First-principles data

crystal  symmetry  theory  net moment [μB/atom]
NbFe6Ge6  P6/mmm  DFT (PBE)  0.91